First-principles data

LDA run on Pt6PdSn in P4/mmm finished: DOS within ~0.4 eV of EF = 1.023 states/eV per atom
LDA run on InGa4As2Sb3 in R3m, Ge substituting for Sb (site 3 of 3), 1 in 9 finished: DOS within ~0.4 eV of EF = 0.156 states/eV per atom
r²SCAN+SOC run on Ca2Au4Ga3Sn in P-4m2, neutral missing gold atom (site 2 of 3), simulation box of 30 atoms finished: DOS within ~0.4 eV of EF = 0.394 states/eV per atom
r²SCAN+SOC run on Zr5C4N in Immm finished: DOS within ~0.4 eV of EF = 0.157 states/eV per atom
r²SCAN run on A15 Mo3Pt, scandium substituting for molybdenum, 1/24 substitution finished: DOS within ~0.4 eV of EF = 0.976 states/eV per atom
r²SCAN run on Mn3FeCo2Ni10 in Fmmm, titanium substituting for manganese (site 1 of 2), 1/6 substitution (remark: doubtful) finished: DOS within ~0.4 eV of EF = 0.614 states/eV per atom, spin polarisation of the electronic states near the Fermi level = -32.99 %, total spin moment per cell = 40.62 μ_B, max. atomic spin moment ms = 3.584 μ_B
GGA-PBEsol run on HfZrTiNi4As4 in Pm, tantalum substituting for titanium, 1/4 substitution finished: DOS within ~0.4 eV of EF = 0.423 states/eV per atom
SOGGA run on TaSn3S4Se4 in P2/m, neutral missing selenium atom (next to 1 Sn and 2 Ta), simulation box of 24 atoms finished: DOS within ~0.4 eV of EF = 0.207 states/eV per atom